{"compound": "rhombohedral scandium aluminum nitride (ScAl5N6)", "space_group": "R3", "method": "PBEsol", "remark": "without LO-TO splitting", "highest zone-center phonon frequency [cm⁻¹]": 742}